First-principles data

- bare Cu(111), H2 adsorbed on a full inhibitor layer of isopropanol (bound by iPrOH → C3H7O* + ½ H2; 3.4 per nm²), 1.48 nm² cell: optB88-vdW//r2SCAN+rVV10 (remark: r2SCAN+rVV10 missed its lab check on layers' densities and losses) ΔE_ads for the molecularly adsorbed state (negative = stable) -0.09 eV
- Si-CH₃-terminated amorphous SiO₂ (4.1 groups per nm²), bis(cyclopentadienyl)ruthenium adsorbed, cell footprint 1.45 nm²: ωB97M-V//r2SCAN+rVV10 (remark: not checked against measurements; one patch of a glass that a learned potential made; the slab may have a lower form) ΔE_ads for the molecularly adsorbed state (negative = stable) -0.62 eV
- amorphous Si₃N₄ with 4.3 NH₂ and 4.3 NH per 100 Å² of surface, tricarbonyl(trimethylenemethane)ruthenium adsorbed on a full inhibitor layer of phenol (bound by phenol → C6H5O* + H*; 1.7 per nm²), cell footprint 1.16 nm²: HSE06-D3(BJ)//r2SCAN+rVV10 (remark: not checked against measurements; one patch of a glass that a learned potential made; the slab has a lower form) ΔE_ads for the molecularly adsorbed state (negative = stable) -0.84 eV
- bare amorphous HfO2, tetrakis(dimethylamido)hafnium adsorbed on a full inhibitor layer of aniline (bound by aniline → C6H6N* + H*; 1.7 per nm²), less one molecule per cell,, 1.19 nm² cell: ωB97M-V//r2SCAN+rVV10 (remark: not checked against measurements; one patch of a glass that a learned potential made; the reference layer relaxed to a lower form) ΔE_ads for the molecularly adsorbed state (negative = stable) -3.47 eV